Simulation summary

PBE0-D3(BJ)/SMD//B3LYP-D4 with 12 explicit outer waters gives the aqueous half-reaction [CrF2(H2O)4]⁺ + e⁻ ⇌ [CrF2(H2O)3] + H2O (remark: the method's mean absolute error on like measurements is 0.19 V) a standard reduction potential vs SHE of -0.47 V.